According to DFT (PBEsol), ordered Co2Hf0.5Zr0.5Ni2 (space group No. 65) has a volumetric mass density of 9.531 g/cm³, an avg. NN distance r_NN of 2.382 Å, an a-axis lattice constant of 4.839 Å, a unit cell dimension b of 11.00 Å, a c of 4.845 Å and a Ni-site bond length averaged over the 5 nearest neighbours of 2.337 Å.
According to r2SCAN meta-GGA, AuAgSn2 (space group P3m1) has a volumetric mass density of 9.761 g/cm³, an avg. NN distance r_NN of 2.820 Å, an a-axis lattice constant of 4.364 Å, a c of 16.78 Å and an Ag-site bond length averaged over the 8 nearest neighbours of 2.876 Å.
According to PBE+D3(BJ), SnZrS2Se2 (space group No. 156) has a volumetric mass density of 5.027 g/cm³, an avg. NN distance r_NN of 2.618 Å, an a-axis lattice constant of 3.718 Å, a c of 11.92 Å and a Zr-site bond length averaged over the 6 nearest neighbours of 2.628 Å.
At the rev-vdW-DF2 level, ordered SnS0.5Se0.5 (space group No. 8) shows a volumetric mass density of 5.554 g/cm³, an avg. NN distance r_NN of 2.696 Å, an a-axis lattice constant of 8.767 Å, a unit cell dimension b of 8.241 Å, a c of 11.54 Å and a β (conventional cell) of 90.13 °.